First-principles data

PBEsol run on cubic perovskite TlMnCl3 [Pm-3m] finished: highest spin magnetic moment among all atomic sites = 4.266 μB; vs lab value: TlMnCl3 (phase not stated): ordered moment = 4.7 μB (for Mn, 77 K)
r²SCAN run on Sr2FeAlO6 [P4/mmm], Si substituting for Al, 1 in 4 finished: highest spin magnetic moment among all atomic sites = 2.897 μB
HSE06 run on orthorhombic As2 Cr1 [Cmc2_1], (110)-oriented surface, film 8.8 angstroms in thickness finished: highest spin magnetic moment among all atomic sites = 3.482 μB
r²SCAN run on 3R-ScCuO2, substitutional titanium impurity at the scandium site, substitution level 1/13 (remark: doubtful: the run may have ended in a false, metastable or unconverged electronic or spin state) finished: highest spin magnetic moment among all atomic sites = 0.701 μB
PBEsol run on InAl2BP4 [Cm], neutral P vacancy (site 3 of 4), 32-atom cell finished: highest spin magnetic moment among all atomic sites = 0.121 μB
PBEsol run on orthorhombic Ba1 Fe1 O5 Sr2 [Immm], (010)-oriented surface, film 5.8 angstroms in thickness finished: highest spin magnetic moment among all atomic sites = 2.764 μB
r²SCAN run on monoclinic Co1 Ni2 Pt3 [C2/m], neutral nickel vacancy defect (site 3 of 3), 36-atom host supercell finished: highest spin magnetic moment among all atomic sites = 2.224 μB
r2SCAN+rVV10 run on La2NiPtO6 [P21/c] finished: highest spin magnetic moment among all atomic sites = 1.619 μB
PBEsol run on cubic Cl6 Fe1 Fr2 Na1 [Fm-3m] finished: highest spin magnetic moment among all atomic sites = 3.899 μB
r2SCANh run on monoclinic Br1 Fe1 O1 [P2/c], neutral native bromine interstitial, 24-atom host supercell finished: highest spin magnetic moment among all atomic sites = 3.966 μB
HSE12s run on Cu3GeO4, (010) film, about 11 Å thick (on the ordered crystal's own axes), with Se for the outermost O finished: highest spin magnetic moment among all atomic sites = 0.512 μB
r2SCAN+rVV10 run on CoAs2O6 [P-31m], (10-11) surface, 12.1 Å film (remark: not the ground state) finished: highest spin magnetic moment among all atomic sites = 2.692 μB
PBEsol run on half-Heusler GdNiBi, neutral nickel-on-bismuth antisite, 24-atom host supercell finished: highest spin magnetic moment among all atomic sites = 6.975 μB
PBEsol+SOC run on tetragonal Mn1 Na2 Se4 Si1 [P-4] finished: highest spin magnetic moment among all atomic sites = 4.192 μB, maximum absolute site-resolved orbital moment m_orb = 0.014 μB
HSE06 run on Ba2TiRuO6 [I4/mmm] finished: highest spin magnetic moment among all atomic sites = 1.478 μB
PBEsol+SOC run on hexagonal Gd2O2S [P-3m1], (11-20) surface, 5.7 Å film finished: highest spin magnetic moment among all atomic sites = 6.735 μB, maximum absolute site-resolved orbital moment m_orb = 0.029 μB
HSEsol run on trigonal Br6 Co1 Mg2 [P-31m], two-dimensional structure, 2 monolayers finished: highest spin magnetic moment among all atomic sites = 2.649 μB
B3LYP run on trigonal ordered Cd0.5Hg0.5Te [P3m1], neutral cadmium-on-tellurium antisite (site 6 of 6), 36-atom host supercell finished: highest spin magnetic moment among all atomic sites = 0.000 μB
HSEsol run on Gd1 La2 O3, (10-10) slab, thickness ≈ 9 Å, indices referred to the ordered cell finished: highest spin magnetic moment among all atomic sites = 6.987 μB
PBEsol run on Sc2MnTiO6 [R3] finished: highest spin magnetic moment among all atomic sites = 4.019 μB
TM run on rhombohedral Al1 Cr2 S6 Sc1 [R3] finished: highest spin magnetic moment among all atomic sites = 2.900 μB
LDA+U+SOC run on monoclinic Cl1 Gd1 H2 O2 [P2_1/m] (remark: doubtful) finished: highest spin magnetic moment among all atomic sites = 6.817 μB, maximum absolute site-resolved orbital moment m_orb = 0.013 μB
HSE06 run on tetragonal Cr2 F12 Nb1 Ta1 [I4/mmm] finished: highest spin magnetic moment among all atomic sites = 3.293 μB
r²SCAN run on CrMoCN [P-3m1], (11-20) surface, 6.9 Å film (remark: doubtful: differences from other cells or methods may come from unequal k-meshes, smearings or other settings) finished: highest spin magnetic moment among all atomic sites = 1.986 μB